[HISS] MnAu2 (I4/mmm): bulk modulus = 114 GPa